First-principles data

formula	space group	case	theory	remark	result
β-gallium(III) oxide	-	Al_Ga, tetrahedral Ga site, neutral, 1e20 defects/cm³	r²SCAN + T-matrix and Boltzmann transport	this method missed its lab check; the longest shear waves are probably too slow	mean phonon-defect scattering rate (1 THz) 0.044 ns⁻¹
4H-silicon carbide	-	Te_C, 4H polytype, quasi-cubic (k) C site, neutral, 1e20 defects/cm³	PBEsol (partly with r²SCAN force constants) + T-matrix and Boltzmann transport	the same calculation in r2SCAN missed its lab check; from a small supercell, whose images affect the defect strongly	mean phonon-defect scattering rate (2 THz) 4.4 ns⁻¹; mean phonon-defect scattering rate (3 THz) 310 ns⁻¹; mean phonon-defect scattering rate (4 THz) 410 ns⁻¹; mean phonon-defect scattering rate (6 THz) 61 ns⁻¹; mean phonon-defect scattering rate (8 THz) 120 ns⁻¹; mean phonon-defect scattering rate (12 THz) 130 ns⁻¹
rock-salt magnesia	-	C_i, neutral, 2 unpaired electrons, 1e20 defects/cm³	HSE06 (partly with r²SCAN force constants) + T-matrix and Boltzmann transport	the same calculation in r2SCAN missed its lab check; leaves out scattering by the defect's spin or reorientation	mean phonon-defect scattering rate (2 THz) 6.7 ns⁻¹; mean phonon-defect scattering rate (3 THz) 48 ns⁻¹; mean phonon-defect scattering rate (4 THz) 170 ns⁻¹; mean phonon-defect scattering rate (6 THz) 190 ns⁻¹; mean phonon-defect scattering rate (8 THz) 220 ns⁻¹; mean phonon-defect scattering rate (12 THz) 210 ns⁻¹
zinc-blende boron nitride	-	Mg_B, charge -1, no free-carrier scattering, 1e20 defects/cm³	HSE06 (partly with r²SCAN force constants) + T-matrix and Boltzmann transport	the same calculation in r2SCAN missed its lab check on dopants that give free carriers; the defect's scattering is probably a little low	mean phonon-defect scattering rate (3 THz) 0.21 ns⁻¹; mean phonon-defect scattering rate (4 THz) 0.77 ns⁻¹; mean phonon-defect scattering rate (6 THz) 7.1 ns⁻¹; mean phonon-defect scattering rate (8 THz) 94 ns⁻¹; mean phonon-defect scattering rate (12 THz) 150 ns⁻¹; mean phonon-defect scattering rate (16 THz) 110 ns⁻¹
sapphire (aluminum oxide)	-	N_O, neutral, 1 unpaired electron, 1e20 defects/cm³	r²SCAN + T-matrix and Boltzmann transport	this method missed its lab check; leaves out scattering by the defect's spin or reorientation	mean phonon-defect scattering rate (2 THz) 0.034 ns⁻¹; mean phonon-defect scattering rate (3 THz) 0.20 ns⁻¹; mean phonon-defect scattering rate (4 THz) 0.74 ns⁻¹; mean phonon-defect scattering rate (6 THz) 5.9 ns⁻¹; mean phonon-defect scattering rate (8 THz) 22 ns⁻¹; mean phonon-defect scattering rate (12 THz) 46 ns⁻¹
bixbyite indium(III) oxide	Ia-3	P_In, C2-symmetric In site, charge +2, no free-carrier scattering, 1e20 defects/cm³	r²SCAN + T-matrix and Boltzmann transport	this method missed its lab check on dopants that give free carriers; the defect's scattering is probably a little low	mean phonon-defect scattering rate (0.5 THz) 0.34 ns⁻¹; mean phonon-defect scattering rate (1 THz) 5.7 ns⁻¹; mean phonon-defect scattering rate (1.5 THz) 38 ns⁻¹; mean phonon-defect scattering rate (2 THz) 160 ns⁻¹; mean phonon-defect scattering rate (3 THz) 170 ns⁻¹; mean phonon-defect scattering rate (4 THz) 140 ns⁻¹
carbon	Fd-3m	K_C, charge +1, 2 unpaired electrons, no free-carrier scattering, 1e20 defects/cm³	HSE06 (partly with r²SCAN force constants) + T-matrix and Boltzmann transport	the same calculation in r2SCAN missed its lab check on dopants that give free carriers; leaves out scattering by the defect's spin or reorientation; from a small supercell, whose images affect the defect strongly; rough, as it relaxed to another structure than r2SCAN's; that move may be an artifact of one k-point	mean phonon-defect scattering rate (4 THz) 3.4 ns⁻¹; mean phonon-defect scattering rate (6 THz) 470 ns⁻¹; mean phonon-defect scattering rate (8 THz) 94 ns⁻¹; mean phonon-defect scattering rate (12 THz) 59 ns⁻¹; mean phonon-defect scattering rate (16 THz) 130 ns⁻¹; mean phonon-defect scattering rate (24 THz) 140 ns⁻¹
zinc-blende indium(III) arsenide	-	Sn_In, charge +1, no free-carrier scattering, 1e20 defects/cm³	PBEsol (partly with r²SCAN force constants) + T-matrix and Boltzmann transport	the same calculation in r2SCAN missed its lab check on dopants that give free carriers; the defect's scattering is probably a little low; the host's gap nearly or wholly closes in this functional	mean phonon-defect scattering rate (0.5 THz) 0.0075 ns⁻¹; mean phonon-defect scattering rate (1 THz) 0.39 ns⁻¹; mean phonon-defect scattering rate (1.5 THz) 18 ns⁻¹; mean phonon-defect scattering rate (2 THz) 17 ns⁻¹
zinc-blende gallium(III) arsenide	-	P_Ga, neutral, 1e20 defects/cm³	PBEsol (partly with r²SCAN force constants) + T-matrix and Boltzmann transport	the same calculation in r2SCAN missed its lab check; from a small supercell, whose images affect the defect strongly; the force constants are rough	mean phonon-defect scattering rate (0.5 THz) 0.70 ns⁻¹; mean phonon-defect scattering rate (1 THz) 25 ns⁻¹; mean phonon-defect scattering rate (1.5 THz) 220 ns⁻¹; mean phonon-defect scattering rate (2 THz) 68 ns⁻¹; mean phonon-defect scattering rate (3 THz) 38 ns⁻¹; mean phonon-defect scattering rate (4 THz) 36 ns⁻¹
zinc-blende boron phosphide	F-43m	As_B, charge +2, no free-carrier scattering, 1e20 defects/cm³	HSE06 (partly with r²SCAN force constants) + T-matrix and Boltzmann transport	the same calculation in r2SCAN missed its lab check on dopants that give free carriers; from a small supercell, whose images affect the defect strongly	mean phonon-defect scattering rate (1.5 THz) 0.17 ns⁻¹; mean phonon-defect scattering rate (2 THz) 0.62 ns⁻¹; mean phonon-defect scattering rate (3 THz) 4.9 ns⁻¹; mean phonon-defect scattering rate (4 THz) 39 ns⁻¹; mean phonon-defect scattering rate (6 THz) 170 ns⁻¹; mean phonon-defect scattering rate (8 THz) 100 ns⁻¹
wurtzite zinc(II) oxide	-	Ga_Zn, charge +1, no free-carrier scattering, 1e20 defects/cm³	r²SCAN + T-matrix and Boltzmann transport	this method missed its lab check on dopants that give free carriers; the defect's scattering is probably a little low; the longest shear waves are probably too slow	mean phonon-defect scattering rate (0.5 THz) 0.0091 ns⁻¹; mean phonon-defect scattering rate (1 THz) 0.12 ns⁻¹
c-boron arsenide	-	Ru_B, charge +1, no free-carrier scattering, 1e20 defects/cm³	PBEsol (partly with r²SCAN force constants) + T-matrix and Boltzmann transport	the same calculation in r2SCAN missed its lab check on dopants that give free carriers; from a small supercell, whose images affect the defect strongly	mean phonon-defect scattering rate (1.5 THz) 0.82 ns⁻¹; mean phonon-defect scattering rate (2 THz) 4.9 ns⁻¹; mean phonon-defect scattering rate (3 THz) 240 ns⁻¹; mean phonon-defect scattering rate (4 THz) 58 ns⁻¹; mean phonon-defect scattering rate (6 THz) 52 ns⁻¹; mean phonon-defect scattering rate (8 THz) 26 ns⁻¹
ZB indium(III) phosphide	-	Fe_In, neutral, 5 unpaired electrons, 1e20 defects/cm³	PBEsol (partly with r²SCAN force constants) + T-matrix and Boltzmann transport	the same calculation in r2SCAN missed its lab check; leaves out scattering by the defect's spin or reorientation	mean phonon-defect scattering rate (0.5 THz) 0.039 ns⁻¹; mean phonon-defect scattering rate (1 THz) 1.1 ns⁻¹; mean phonon-defect scattering rate (1.5 THz) 9.7 ns⁻¹; mean phonon-defect scattering rate (2 THz) 45 ns⁻¹; mean phonon-defect scattering rate (3 THz) 49 ns⁻¹
wurtzite GaN	P63mc	Mn on Ga's site, neutral, 4 unpaired electrons, 1e20 defects/cm³	PBEsol (partly with r²SCAN force constants) + T-matrix and Boltzmann transport	the same calculation in r2SCAN missed its lab check; leaves out scattering by the defect's spin or reorientation; from a small supercell, whose images affect the defect strongly; sensitive to a small gap between the defect's levels	mean phonon-defect scattering rate (1 THz) 0.16 ns⁻¹; mean phonon-defect scattering rate (1.5 THz) 0.81 ns⁻¹; mean phonon-defect scattering rate (2 THz) 2.7 ns⁻¹; mean phonon-defect scattering rate (3 THz) 18 ns⁻¹; mean phonon-defect scattering rate (4 THz) 45 ns⁻¹; mean phonon-defect scattering rate (6 THz) 27 ns⁻¹
diamond cubic silicon	Fd-3m	Ta_Si, neutral, 1 unpaired electron, 1e20 defects/cm³	HSE06 (partly with r²SCAN force constants) + T-matrix and Boltzmann transport	the same calculation in r2SCAN missed its lab check; leaves out scattering by the defect's spin or reorientation; rough, as its electronic state depends on the k-points	mean phonon-defect scattering rate (1 THz) 1.8 ns⁻¹; mean phonon-defect scattering rate (1.5 THz) 25 ns⁻¹; mean phonon-defect scattering rate (2 THz) 770 ns⁻¹; mean phonon-defect scattering rate (3 THz) 130 ns⁻¹; mean phonon-defect scattering rate (4 THz) 190 ns⁻¹; mean phonon-defect scattering rate (6 THz) 120 ns⁻¹
zinc-blende aluminium phosphide	F-43m	Sn_Al, charge +1, no free-carrier scattering, 1e20 defects/cm³	PBEsol (partly with r²SCAN force constants) + T-matrix and Boltzmann transport	the same calculation in r2SCAN missed its lab check on dopants that give free carriers; the defect's scattering is probably a little low	mean phonon-defect scattering rate (1 THz) 0.66 ns⁻¹; mean phonon-defect scattering rate (1.5 THz) 5.9 ns⁻¹; mean phonon-defect scattering rate (2 THz) 58 ns⁻¹; mean phonon-defect scattering rate (3 THz) 98 ns⁻¹; mean phonon-defect scattering rate (4 THz) 59 ns⁻¹; mean phonon-defect scattering rate (6 THz) 39 ns⁻¹
zinc-blende Ge0.5Si0.5	-	vanadium on the Si site, ordered model, charge -1, 2 unpaired electrons, no free-carrier scattering, 1e20 defects/cm³	r²SCAN + T-matrix and Boltzmann transport	this method missed its lab check on dopants that give free carriers; leaves out scattering by the defect's spin or reorientation; the real, disordered material conducts heat much less well	mean phonon-defect scattering rate (0.5 THz) 0.026 ns⁻¹; mean phonon-defect scattering rate (1 THz) 0.46 ns⁻¹; mean phonon-defect scattering rate (1.5 THz) 3.1 ns⁻¹; mean phonon-defect scattering rate (2 THz) 20 ns⁻¹; mean phonon-defect scattering rate (3 THz) 130 ns⁻¹; mean phonon-defect scattering rate (4 THz) 71 ns⁻¹
indium gallium zinc oxide	R3m	Mg_Ga, ordered model, charge -1, no free-carrier scattering, 1e20 defects/cm³	PBEsol (partly with r²SCAN force constants) + T-matrix and Boltzmann transport	the same calculation in r2SCAN missed its lab check on dopants that give free carriers; the defect's scattering is probably a little low; the real, disordered material conducts heat much less well	mean phonon-defect scattering rate (0.5 THz) 0.0060 ns⁻¹; mean phonon-defect scattering rate (1 THz) 0.086 ns⁻¹; mean phonon-defect scattering rate (1.5 THz) 0.40 ns⁻¹; mean phonon-defect scattering rate (2 THz) 1.2 ns⁻¹; mean phonon-defect scattering rate (3 THz) 6.9 ns⁻¹; mean phonon-defect scattering rate (4 THz) 15 ns⁻¹
wurtzite aluminum nitride	P63mc	P_i, charge -1, no free-carrier scattering, 1e20 defects/cm³	PBEsol (partly with r²SCAN force constants) + T-matrix and Boltzmann transport	the same calculation in r2SCAN missed its lab check on dopants that give free carriers; the defect's scattering is probably a little low	mean phonon-defect scattering rate (2 THz) 20 ns⁻¹; mean phonon-defect scattering rate (3 THz) 190 ns⁻¹; mean phonon-defect scattering rate (4 THz) 230 ns⁻¹; mean phonon-defect scattering rate (6 THz) 160 ns⁻¹; mean phonon-defect scattering rate (8 THz) 180 ns⁻¹; mean phonon-defect scattering rate (12 THz) 160 ns⁻¹